First-principles data

- tetragonal Zr15Ag2Hg2Sn in P42/m, no. 84, (101) slab: r²SCAN+rVV10 surface energy σ 2.0 J/m²
- hexagonal Ni2Zn3Sn2 in P63/mmc, no. 194, (10-10) slab, spin polarisation off: r2SCAN surface energy σ 1.0 J/m²
- Ni2In3 in P-3m1, (02-21) surface, no spin: r2SCAN surface energy σ 1.2 J/m²
- orthorhombic SrTa2Se4 in Pbcm, no. 57, (010) slab: r²SCAN+rVV10 surface energy σ 0.9 J/m²
- monoclinic Rb4NaVWO4F8 in Cm, no. 8, (11-1) slab: r²SCAN+rVV10 surface energy σ 0.4 J/m²
- orthorhombic Y2O2(CO3) in Cmcm, no. 63, (110) slab: r2SCAN surface energy σ 0.7 J/m²
- trigonal Sc3HfN in P-3m1, no. 164, (0001) slab: r2SCAN surface energy σ 1.2 J/m²
- Th2Pd6B in Fm-3m, (211) surface: r2SCAN surface energy σ 1.1 J/m²
- cubic ordered Hf0.5Ti0.5W2 in F-43m, no. 216, (210) slab: r2SCAN surface energy σ 3.3 J/m²
- tetragonal Ba2CuGaS4 in I-4, no. 82, (101) slab: r2SCAN (remark: perhaps lowered by a distortion) surface energy σ 0.4 J/m²
- monoclinic SrCaAgIO6 in Pc, no. 7, (011) slab: r2SCAN surface energy σ 0.7 J/m²
- tetragonal Ti3W3Re3Pd in P4/mmm, no. 123, (101) slab: r2SCAN surface energy σ 3.1 J/m²
- orthorhombic ordered NiGe0.5Si0.5 in Pmn21, no. 31, (011) slab, spin polarisation off: r2SCAN surface energy σ 1.7 J/m²
- orthorhombic Mg5FeSiO8 in Immm, no. 71, (100) slab: r2SCAN surface energy σ 2.3 J/m²
- monoclinic Ag6As4O13F in Cm, no. 8, (11-1) slab: r2SCAN surface energy σ 0.3 J/m²
- tetragonal Al2CS in P-4m2, no. 115, (101) slab: r2SCAN (remark: may be polar) surface energy σ 1.4 J/m²
- orthorhombic Cu2NiIn in Cmcm, no. 63, (021) slab, spin polarisation off: r2SCAN surface energy σ 1.3 J/m²
- monoclinic Tl2WO4 in C2, no. 5, (20-1) slab: r²SCAN+rVV10 (remark: perhaps lowered by a distortion) surface energy σ 0.3 J/m²
- CsVTeO6 in Ima2, (011) surface: r2SCAN (remark: may be polar) surface energy σ 1.0 J/m²
- Rb4K4Hg3CdTe4 in P4mm, (212) surface: r²SCAN+rVV10 surface energy σ 0.3 J/m²
- monoclinic Cd2Be3Se4S in P21, no. 4, (30-4) slab: r²SCAN+rVV10 surface energy σ 0.5 J/m²
- cubic Hf4Ge3 in I-43d, no. 220, (411) slab: r2SCAN surface energy σ 1.9 J/m²
- tetragonal Hf3Ge in P42/n, no. 86, (120) slab: r2SCAN surface energy σ 1.9 J/m²
- tetragonal Re3TcGa2Al2Si4 in P4mm, no. 99, (001) slab: r2SCAN (remark: may be polar) surface energy σ 1.9 J/m²
- cubic Li3IrPd4Zn4In4 in Fm-3m, no. 225, (100) slab: r²SCAN+rVV10 surface energy σ 1.3 J/m²
- orthorhombic Ni5Si in Cmmm, no. 65, (151) slab: r2SCAN surface energy σ 2.3 J/m²
- Sc4SnO in C2/c, (10-1) surface: r2SCAN surface energy σ 1.2 J/m²
- HfTl in Cmcm, (021) surface: PBEsol surface energy σ 0.9 J/m²
- tetragonal GdBe2Ge2 in I4/mmm, no. 139, (104) slab: r2SCAN surface energy σ 0.8 J/m²
- tetragonal YNi3P3 in I4/mmm, no. 139, (109) slab, spin polarisation off: r2SCAN surface energy σ 1.0 J/m²
- orthorhombic Os3Ir in Pmmn, no. 59, (001) slab: r2SCAN surface energy σ 3.4 J/m²
- hexagonal K2Ag in P63/mmc, no. 194, (10-15) slab: r²SCAN+rVV10 surface energy σ 0.1 J/m²